{"compound": "rhombohedral Au3LiNa2C6", "space_group": "R32", "method": "r²SCAN+D4", "average high-frequency dielectric constant": 4.348, "n∞ (orientational average)": 2.085}
{"compound": "tetragonal CaBa2SiO5", "space_group": "P-42m", "method": "r2SCAN", "average high-frequency dielectric constant": 3.300, "n∞ (orientational average)": 1.817, "linear birefringence (e-ray index minus o-ray index)": -0.005}
{"compound": "rhombohedral Cd3Be2S3Se2", "space_group": "R3m", "method": "r²SCAN+D4", "remark": "doubtful", "average high-frequency dielectric constant": 5.803, "n∞ (orientational average)": 2.409}
{"compound": "rhombohedral AuBa2As", "space_group": "R-3m", "method": "PBEsol", "remark": "doubtful", "average high-frequency dielectric constant": 13.20, "n∞ (orientational average)": 3.634}
{"compound": "tetragonal CuNa4KO2Se", "space_group": "P4/mmm", "system": "+3% [001] uniaxial strain", "method": "LDA+U", "average high-frequency dielectric constant": 3.610, "n∞ (orientational average)": 1.900}
{"compound": "Ca3AlGa2Si2NbO14", "space_group": "C2", "method": "PBEsol", "average high-frequency dielectric constant": 3.566, "n∞ (orientational average)": 1.889}
{"compound": "monoclinic CdZnSi2Ge2O10", "space_group": "C2", "method": "r²SCAN+D3(BJ)", "average high-frequency dielectric constant": 3.495, "n∞ (orientational average)": 1.869}
{"compound": "monoclinic Pd2Rb3CsTe4", "space_group": "C2", "method": "r2SCAN", "remark": "doubtful", "average high-frequency dielectric constant": 6.569, "n∞ (orientational average)": 2.563}